Calculated properties

[r2SCAN+U, with Eu²⁺ and U = 5 eV] Eu2SeCl2 (space group No. 164): r2SCAN+U energy of the lowest unoccupied 4f state = 11.1 eV, top of the occupied 4f states (r2SCAN+U) = 0.8 eV
[r2SCAN+U, with Eu²⁺ and U = 5 eV] Eu4P2O (space group No. 139): r2SCAN+U energy of the lowest unoccupied 4f state = 8.9 eV, top of the occupied 4f states (r2SCAN+U) = -1.1 eV
[r2SCAN+U, with Eu²⁺ and U = 5 eV] EuHBr (space group P4/nmm): r2SCAN+U energy of the lowest unoccupied 4f state = 11.4 eV, top of the occupied 4f states (r2SCAN+U) = 1.0 eV
[r2SCAN+U, with Eu²⁺ and U = 5 eV] OsEu2H6 (space group No. 225): r2SCAN+U energy of the lowest unoccupied 4f state = 10.7 eV, top of the occupied 4f states (r2SCAN+U) = 0.4 eV
[r2SCAN+U, with Eu²⁺ and U = 5 eV] EuSeO3 (space group No. 161): r2SCAN+U energy of the lowest unoccupied 4f state = 11.7 eV, top of the occupied 4f states (r2SCAN+U) = 1.1 eV
[r2SCAN+U, with Eu²⁺ and U = 5 eV] Eu2SiS4 (space group No. 4): r2SCAN+U energy of the lowest unoccupied 4f state = 10.7 eV, top of the occupied 4f states (r2SCAN+U) = 0.5 eV
[r2SCAN+U, with Eu²⁺ and U = 5 eV] YEuClF4 (space group No. 129): r2SCAN+U energy of the lowest unoccupied 4f state = 13.7 eV, top of the occupied 4f states (r2SCAN+U) = 3.0 eV
[r2SCAN+U, with Eu²⁺ and U = 5 eV] Na2EuSiO4 (space group I-42m): r2SCAN+U energy of the lowest unoccupied 4f state = 12.1 eV, top of the occupied 4f states (r2SCAN+U) = 1.4 eV
[r2SCAN+U, with Eu²⁺ and U = 5 eV] EuBeSiO4 (space group P63): r2SCAN+U energy of the lowest unoccupied 4f state = 12.4 eV, top of the occupied 4f states (r2SCAN+U) = 2.0 eV
[r2SCAN+U, with Eu²⁺ and U = 5 eV] EuB2O3F2 (space group No. 30): r2SCAN+U energy of the lowest unoccupied 4f state = 13.4 eV, top of the occupied 4f states (r2SCAN+U) = 2.6 eV
[r2SCAN+U, with Eu²⁺ and U = 5 eV] Eu3GeS4Br2 (space group No. 157): r2SCAN+U energy of the lowest unoccupied 4f state = 11.1 eV, top of the occupied 4f states (r2SCAN+U) = 0.8 eV
[r2SCAN+U, with Eu²⁺ and U = 5 eV] Cu2EuGe2 (space group No. 139): r2SCAN+U energy of the lowest unoccupied 4f state = 9.2 eV, top of the occupied 4f states (r2SCAN+U) = -1.1 eV
[r2SCAN+U, with Eu²⁺ and U = 5 eV] Bi2EuO4 (space group No. 12): r2SCAN+U energy of the lowest unoccupied 4f state = 9.6 eV, top of the occupied 4f states (r2SCAN+U) = -0.1 eV
[r2SCAN+U, with Eu²⁺ and U = 5 eV] SnHgEuS4 (space group No. 40): r2SCAN+U energy of the lowest unoccupied 4f state = 10.6 eV, top of the occupied 4f states (r2SCAN+U) = 0.3 eV
[r2SCAN+U, with Eu²⁺ and U = 5 eV] AuPd5Eu2H (space group No. 47): r2SCAN+U energy of the lowest unoccupied 4f state = 9.3 eV, top of the occupied 4f states (r2SCAN+U) = -0.6 eV
[r2SCAN+U, with Eu²⁺ and U = 5 eV] EuICl (space group No. 129): r2SCAN+U energy of the lowest unoccupied 4f state = 11.0 eV, top of the occupied 4f states (r2SCAN+U) = 0.5 eV